## V2Mo5 (C2/m)
r²SCAN results
λ: 0.27
partial λ of the lowest three phonon branches relative to λ_tot: 17 %
superconducting critical temperature T_c: 0.00 K
anisotropic superconducting transition temperature: 0.00 K
Sommerfeld constant γ including the electron-phonon factor (1 + λ): 11 mJ/(K² mol of formula units)
density of states at the Fermi level for both spins: 0.52 per eV per atom

## orthorhombic Sr₄Rh (Cmce, #64)
r²SCAN results
λ: 0.12
partial λ of the lowest three phonon branches relative to λ_tot: 19 %
superconducting critical temperature T_c: 0.00 K
anisotropic superconducting transition temperature: 0.00 K
Sommerfeld constant γ including the electron-phonon factor (1 + λ): 9.0 mJ/(K² mol of formula units)
density of states at the Fermi level for both spins: 0.68 per eV per atom

## hexagonal DyAuIn (P6̄2m, #189)
r²SCAN results
λ: 0.30
partial λ of the lowest three phonon branches relative to λ_tot: 44 %
critical temperature for superconductivity with the 4f electrons treated as nonmagnetic: 0.00 K
superconducting transition temperature from an anisotropic calculation without 4f moments: 0.00 K
Sommerfeld constant γ including the electron-phonon factor (1 + λ): 2.9 mJ/(K² mol of formula units)
density of states at the Fermi level for both spins: 0.32 per eV per atom

## Sc3AlN (Pm-3m)
r²SCAN results
λ: 0.19
partial λ of the lowest three phonon branches relative to λ_tot: 13 %
superconducting critical temperature T_c: 0.00 K
anisotropic superconducting transition temperature: 0.00 K
Sommerfeld constant γ including the electron-phonon factor (1 + λ): 6.9 mJ/(K² mol of formula units)
density of states at the Fermi level for both spins: 0.49 per eV per atom